Task: estimate the PBEsol result for a free-standing 2D crystal of 1T-PtSe₂ (1 layer).
Answer: ionization potential 5.68 eV

Q: What does MACE-MPA-0 (machine-learned potential) give for orthorhombic InBAsP in I2₁2₁2₁?
A: The volume is 19.5 Å³/atom.

Task: estimate the PBE+D3(BJ) result for a free-standing 2D crystal of orthorhombic MoWSe₄ in Pmmn (2 layers).
Answer: mean distance to the nearest neighbour 2.530 Å, height between the outermost atoms 9.753 Å and mean spacing of the layers 6.392 Å

Task: estimate the PET-OMat-S (machine-learned potential) result for the zinc blende CdS(110) surface in F4̄3m (16.8 Å film).
Answer: surface energy 0.35 J/m2